Computed values

When the (100) surface of WCoSi in Pnma (12.0 Å film) is calculated with GGA-PBEsol, the surface energy γ is 3.56 J m⁻². We ran GGA-PBEsol on the (010) surface of monoclinic Al2 As5 Ga3 in Cm (6.0 Å thick) and found that its surface energy γ is 0.78 J m⁻². When the (100) surface of orthorhombic yttrium chromite (11.1 Å thick) is calculated with MACE-MPA-0+D3(BJ) (machine-learned potential) (remark: not the ground state), the surface energy γ is 1.81 J m⁻². When the (001) surface of fcc palladium (5.9 Å thick) is calculated with GGA-PBEsol, the surface energy γ is 1.94 J m⁻². Experimentally, Pd (fcc, Fm-3m) has a mean surface energy of 2.1 J/m². When the (100) surface of orthorhombic Pt2 Si2 Ti1 Zr1 in Pmn21 (3.8 Å thick) is calculated with vdW-DF-C09 (remark: doubtful: it includes the strain energy of another functional's geometry), the surface energy γ is 2.59 J m⁻². When the (11-20) surface of trigonal Mg1 O2 Zn1 in P3m1 (9.9 Å thick) is calculated with GGA-PBE, the surface energy γ is 1.10 J m⁻². When the (010) surface of orthorhombic Au1 Ca3 in Pnma (4.9 Å thick) is calculated with r²SCAN, the surface energy γ is 0.53 J m⁻². We ran GGA-PBE on the (10-10) surface of trigonal KAlMo2O8 (potassium aluminum molybdate) in P-3m1 (4.9 Å thick) and found that its surface energy γ is 1.92 J m⁻². We ran rigid-ion Morse (force field) on the (11-20) surface of layered α-lithium aluminate (7.1 Å thick) and found that its surface energy γ is 2.67 J m⁻². When the (110) surface of W6Mo in C2/m (13.0 Å film) is calculated with revPBE (remark: doubtful: it includes the strain energy of another functional's geometry), the surface energy γ is 3.50 J m⁻². When the (11-20) surface of rhombohedral Ga2 N1 P1 in R3m (5.3 Å thick) is calculated with GGA-PBEsol, the surface energy γ is 0.80 J m⁻². When the (11-20) surface of rhombohedral Li2 Si1 in R-3m (8.6 Å thick) is calculated with LDA (remark: doubtful: it includes the strain energy of another functional's geometry), the surface energy γ is 0.68 J m⁻². When the (001) surface of epsilon-FeSi in P213 (20.0 Å film) is calculated with AM05 (remark: doubtful: it includes the strain energy of another functional's geometry), the surface energy γ is 2.92 J m⁻². We ran LDA on the (10-10) surface of B6N3AsP2 in P31m (8.7 Å film) and found that its surface energy γ is 0.03 J m⁻². When the (11-20) surface of hexagonal Co3 Ge2 in P-6m2 (3.9 Å thick) is calculated with GGA-PBE (remark: doubtful: it includes the strain energy of another functional's geometry), the surface energy γ is 1.23 J m⁻². We ran GGA-PBE on the (010) surface of monoclinic NbAs2 (niobium diarsenide) in C2/m (5.1 Å thick) and found that its surface energy γ is 1.57 J m⁻². We ran GGA-PBEsol on the (311) surface of cubic Mo (molybdenum) in Im-3m (3.8 Å thick) and found that its surface energy γ is 3.26 J m⁻². As measured, Mo (bcc, Im-3m) has a mean surface energy of 2.2 J/m². We ran GGA-PBEsol on the (001) surface of IrCoGe2 in P21 (14.4 Å film) and found that its surface energy γ is 1.39 J m⁻². When the (010) surface of Sc2In2AlN5 in Imm2 (4.6 Å film) is calculated with AM05 (remark: doubtful: it includes the strain energy of another functional's geometry), the surface energy γ is 1.01 J m⁻². When the (11-20) surface of rhombohedral C2 Pb1 Si1 in R3m (6.8 Å thick) is calculated with PBEsol+D3(BJ) (remark: doubtful: it includes the strain energy of another functional's geometry), the surface energy γ is 0.99 J m⁻². When the (11-20) surface of rhombohedral Al2 N1 P1 in R3m (8.6 Å thick) is calculated with GGA-PBEsol, the surface energy γ is 0.53 J m⁻². When the (0001) surface of hcp cobalt in P63/mmc (11.9 Å thick) is calculated with GGA-PBE (remark: doubtful: it includes the strain energy of another functional's geometry), the surface energy γ is 2.11 J m⁻². In experiments on Co (β (HCP), P63/mmc), the mean surface energy is 2.1 J/m². We ran PBE+D3 on the (11-20) surface of trigonal Hg1 S1 Te1 Zn1 in P3m1 (6.5 Å thick) (remark: doubtful: it includes the strain energy of another functional's geometry) and found that its surface energy γ is 0.40 J m⁻². We ran PET-MAD-S 1.6 (machine-learned potential) on the (100) surface of Al4N3F3 in C2 (4.1 Å film) and found that its surface energy γ is 2.06 J m⁻².